Calculated properties

DFT-HSE06 run on MnSe₂ [#227] finished: computed bandgap energy = 0.00 eV
DFT-r2SCAN run on CoPdCu [P3m1] (remark: doubtful: it includes the strain energy of another functional's geometry) finished: E_form = 0.08 eV/atom
PET-OMAD-S+D3(BJ) (machine-learned potential) run on Zr₃Si₃N₈ [#5] finished: G_VRH = 67.97 GPa, Young's modulus (Voigt–Reuss–Hill average) = 180.3 GPa, Poisson's ratio (Hill) = 0.326, aggregate compressional wave velocity VP = 7.374 km s⁻¹, polycrystalline shear wave velocity = 3.747 km s⁻¹, elastic Debye temperature θD = 553.7 K
DFT (LDA) run on TaWRh3Cu [R3m] finished: DOS within ~0.2 eV of EF = 1.057 states/eV per atom
DFT-PBE run on NbP [P-6m2] finished: V/N = 16.1 A^3/atom
DFT-r2SCAN run on Na₄SeSO₈ [#22], -3.6% strain along [100], no Poisson relaxation finished: electron effective mass = 0.65 m_0
optB88-vdW run on TaNb₂Si₆ [#21] finished: computed bandgap energy = 0.00 eV
revPBE run on ScGaAlN₃ [#107], -3% equibiaxial strain in (001), other strain components zero finished: computed lowest direct bandgap = 0.818 eV